Computed values

When As_{Ga} in wurtzite GaN in P6₃mc, #186 (1 in 18) is calculated with DFT-r2SCAN, the substitution energy E_sub is 4.42 eV.

We ran r2SCAN+D3(BJ) on Cu_{Mg} (site 1 of 3) in Mg₃Ga₂SnO₈ in Cm, #8 (1 in 6) and found that its substitution energy E_sub is 5.20 eV.

We ran DFT-r2SCAN on Pb_{Ga} in MnGaGe in P4/nmm, #129 (1 in 8) and found that its substitution energy E_sub is 1.26 eV.

When In substituting for Si in LaAu6Si2 in P4/mmm (1 in 8) is calculated with r2SCAN+rVV10, the substitution energy E_sub is 0.39 eV.